- TiSi (titanium monosilicide) (Pnma), anti-site disordering, long-range order parameter 0.75, where 1 is ordered and 0 random, begun with parallel moments: PBEsol (remark: the lattice partly rebuilt itself on relaxing; a cell changed shape, which a film might not allow; relaxed without spin) mean size of an atom's magnetic moment 0.00 μB, largest size of an atom's magnetic moment 0.02 μB
- Al (aluminum) (Fm3̄m), Co randomly substituted for Al, 2.9 per 100 lattice sites, begun with parallel moments: LDA on PBEsol geometries mean size of an atom's magnetic moment 0.00 μB, largest size of an atom's magnetic moment 0.00 μB
- Co₆₅Ti₃₅ as a non-crystalline solid, melt-quenched, begun with parallel moments: r2SCAN on PBEsol geometries (remark: some moments ended antiparallel, which may not be the lowest order; this functional tends to overestimate metals' moments; a learned potential made the glass) mean size of an atom's magnetic moment 0.90 μB, largest size of an atom's magnetic moment 1.80 μB
- V₃Si (trivanadium silicide) (Pm3̄n), randomly distributed V vacancies, 6.2 per 100 lattice sites, or 8% of the V sites, begun with parallel moments: r2SCAN on PBEsol geometries (remark: some moments ended antiparallel, which may not be the lowest order; this functional tends to overestimate metals' moments) mean size of an atom's magnetic moment 0.05 μB, largest size of an atom's magnetic moment 1.27 μB